Task: estimate the r2SCAN+rVV10 result for wurtzite AlN with Sb on 16.7% of the cation sites (stress-free, one quasi-random Al40Sb8N48 cell) (remark: this method missed its lab check).
Answer: electromechanical coupling kt² 1.5 %

Task: estimate the DFT (PBEsol) result for wurtzite Zn0.67Mg0.33O with tin substituted on 4.17% of cation sites and a compensating cation-vacancy concentration of 4.17% of cation sites (fully relaxed Zn28Mg16Sn2O48 supercell, one special quasi-random structure) (remark: not checked against measurements; functionals disagree widely).
Answer: electromechanical coupling kt² 37.8 %

Q: What does DFT (PBEsol) give for AlN (wurtzite), Mg content 16.7% and Si content 16.7% of cation sites ((0001) film, εxx = εyy = 0%, single SQS cell (Al32Mg8Si8N48)) (remark: the same calculation in r2SCAN+rVV10 missed its lab check)?
A: The electromechanical coupling kt² is 7.4 %.

Task: estimate the DFT (r2SCAN) result for Y-substituted wurtzite Al0.75Sc0.25N (8.33% cation-site substitution) ((0001) film, εxx = εyy = +1%, single SQS cell (Al32Sc12Y4N48)) (remark: the same calculation in r2SCAN+rVV10 missed its lab check).
Answer: electromechanical coupling kt² 20.4 %

Task: estimate the r2SCAN+rVV10 result for GaN (wurtzite), Ca content 16.7% and Hf content 16.7% of cation sites ((0001) film, εxx = εyy = +2%, single SQS cell (Ga32Ca8Hf8N48)) (remark: not checked against measurements).
Answer: electromechanical coupling kt² 13.0 %

Q: What does DFT (PBEsol) give for AlN (wurtzite), Ca content 16.7% and Zr content 16.7% of cation sites ((0001) film, εxx = εyy = -3%, single SQS cell (Al32Ca8Zr8N48)) (remark: the same calculation in r2SCAN+rVV10 missed its lab check)?
A: The electromechanical coupling kt² is 4.2 %.

Task: estimate the DFT-LDA result for GaN (wurtzite), Mg content 33.3% and Nb content 16.7% of cation sites (fully relaxed Ga24Mg16Nb8N48 supercell, one special quasi-random structure) (remark: not checked against measurements).
Answer: electromechanical coupling kt² 14.5 %

Task: estimate the hybrid DFT (HSE06) result for ZnO (wurtzite), Na content 4.17% and In content 4.17% of cation sites (fully relaxed Zn44Na2In2O48 supercell, one special quasi-random structure) (remark: not checked against measurements).
Answer: electromechanical coupling kt² 8.6 %

Q: What does r2SCAN+rVV10 give for Be-substituted wurtzite ZnO (8.33% cation-site substitution) (fully relaxed Zn44Be4O48 supercell, one special quasi-random structure) (remark: not checked against measurements)?
A: The electromechanical coupling kt² is 7.8 %.

Q: What does r2SCAN+rVV10 give for wurtzite Al0.67Sc0.33N with titanium substituted on 6.25% of cation sites and a compensating cation-vacancy concentration of 2.08% of cation sites (fully relaxed Al28Sc16Ti3N48 supercell, one special quasi-random structure) (remark: this method missed its lab check)?
A: The electromechanical coupling kt² is 26.1 %.

Q: What does DFT (r2SCAN) give for GaN (wurtzite) ((0001) film, equibiaxial strain -1% (tensile positive)) (remark: not checked against measurements)?
A: The electromechanical coupling kt² is 1.0 %.

Q: What does DFT (r2SCAN) give for wurtzite AlN with Zn on 16.7% of the cation sites and Zr on 16.7% of the cation sites (stress-free, one quasi-random Al32Zn8Zr8N48 cell) (remark: the same calculation in r2SCAN+rVV10 missed its lab check)?
A: The electromechanical coupling kt² is 11.0 %.